DFT-r2SCAN gives O-terminated diamond(001) covered by RhSn a specific interface energy γ$_i$ of -1.75 J m⁻².
DFT-r2SCAN predicts that diamond(001) covered by Ta$_2$C has a specific interface energy γ$_i$ of 4.56 J m⁻².
DFT-r2SCAN predicts that Si(111) covered by Mo$_5$Si$_3$, with Ag segregation has a specific interface energy γ$_i$ of 1.45 J m⁻².
DFT-r2SCAN predicts that diamond(111) covered by WC has a specific interface energy γ$_i$ of 4.83 J m⁻².
DFT-r2SCAN predicts that H-terminated diamond(110) covered by Nb$_3$Ga$_2$ has a specific interface energy γ$_i$ of 1.53 J m⁻².
DFT-r2SCAN predicts that Y2Au on 3C-SiC(001) has a specific interface energy γ$_i$ of 1.40 J m⁻².
DFT-r2SCAN predicts that Nb2Se3 on SiGe(110) has a specific interface energy γ$_i$ of 0.90 J m⁻².
DFT-r2SCAN gives InGaAs$_2$(001) covered by Eu a specific interface energy γ$_i$ of -3.60 J m⁻².
DFT-r2SCAN gives Si(110) covered by TiIr a specific interface energy γ$_i$ of 0.43 J m⁻².
DFT-r2SCAN gives Cd$_2$SeTe(001) covered by Zr a specific interface energy γ$_i$ of -0.85 J m⁻².
DFT-r2SCAN predicts that InGaP$_2$(110) covered by Mo has a specific interface energy γ$_i$ of 0.99 J m⁻².
DFT-r2SCAN gives β-Ga$_2$O$_3$(100) covered by Au$_3$Cu a specific interface energy γ$_i$ of 1.39 J m⁻².
DFT-r2SCAN predicts that Si(110) covered by TaRu has a specific interface energy γ$_i$ of -0.02 J m⁻².
DFT-r2SCAN predicts that Si(111) covered by YSb has a specific interface energy γ$_i$ of 0.72 J m⁻².
DFT-r2SCAN gives AuAl2 on AlGaN2(000-1) a specific interface energy γ$_i$ of 1.13 J m⁻².
DFT-r2SCAN gives Gd5Si3 on Si(001), with segregated Al a specific interface energy γ$_i$ of 0.22 J m⁻².
DFT-r2SCAN gives SiGe(110) covered by Sb a specific interface energy γ$_i$ of 0.52 J m⁻².
DFT-r2SCAN gives TaSi2 on Si(110), with segregated Zr a specific interface energy γ$_i$ of 1.06 J m⁻².
DFT-r2SCAN predicts that diamond(001) covered by NiAl has a specific interface energy γ$_i$ of 4.23 J m⁻².
DFT-r2SCAN predicts that Lu5Si3 on InAs(110) has a specific interface energy γ$_i$ of -0.57 J m⁻².
DFT-r2SCAN predicts that AlN(000$\bar{1}$) covered by Mg$_2$Au has a specific interface energy γ$_i$ of 1.52 J m⁻².
DFT-r2SCAN predicts that InP(110) covered by V$_3$Rh has a specific interface energy γ$_i$ of 0.71 J m⁻².
DFT-r2SCAN predicts that ScCo on 3C-SiC(001) has a specific interface energy γ$_i$ of 1.52 J m⁻².
DFT-r2SCAN gives 4H-SiC(000$\bar{1}$) covered by HfPt$_3$ a specific interface energy γ$_i$ of 1.46 J m⁻².